Simulation summary

| Formula | System | Theory | Remark | Result |
|---|---|---|---|---|
| hydroxylated monoclinic HfO2(-111), with 2.3 terminal OH and 2.3 bridging OH per nm² | surface O atom (bonded to 3 Hf, and to Cl of the adsorbate; 1.1 Å below the adsorbate-free surface's top heavy atom) beside intact adsorbed ClF3, coverage 0.76 per nm² | r2SCAN+rVV10 | partly dissociated, with a bond stretched by over 18%; at best metastable, as a reacted form is lower | O-Hf bond length (min) 2.24 Å; longest O–Hf bond length 2.37 Å; bond length between surface O and adsorbate Cl 1.85 Å |
| clean monoclinic ZrO2(-111) slab | Si atom (in C3H9Si; bonded to 3 C, and to O of the surface) of reacted SiMe3(NHSiMe3) (split into C3H9Si (on O) and C3H10NSi (on Zr)), coverage 0.75 per nm² | r2SCAN on r2SCAN+rVV10 geometries | other products may be lower | ground-state Bader charge of Si 2.90 e; final-state Bader charge of Si, including the core-hole charge 2.26 e; change in adsorbate Bader electron population from the ground state to the core-hole state (overestimates electron transfer) 0.25 |
| amorphous SiO2 with 4.1×10¹⁴ OH/cm² | dicarbonyl(cyclopentadienyl)(ethyl)ruthenium adsorbed on a full inhibitor layer of (dimethylamino)trimethylsilane (bound by SiMe3(NMe2) + H* → SiC3H9* + C2H7N; 2.8 per nm²), 1.45 nm² cell, gas at 10 Pa | transition-state theory on HSE06-D3(BJ)//r2SCAN+rVV10 | not checked against measurements; one patch of a glass that a learned potential made; the slab has a lower form; with estimated vibrations | common logarithm of the fraction of sites occupied by the intact molecule at equilibrium at 250 °C, disregarding reactions -8.9 |
| O-vacancy defect near the interface of an amorphous SiO2 film on amorphous InGaZnO4 (model #2) | 0.4 Å into the amorphous SiO2 from interface 1, total charge +1, reaction: H in the O vacancy → the vacancy + H on a nearby anion | r2SCAN + harmonic transition-state theory | one path at one site in one model; may include a change elsewhere in the stack; the products have a lower arrangement; only H's modes are counted; no tunnelling; not checked against measurements | kinetic isotope effect on the reverse rate constant, k_H/k_D, at 125 °C 4.8; kinetic isotope effect on the reverse rate constant, k_H/k_D, at 400 °C 2.7 |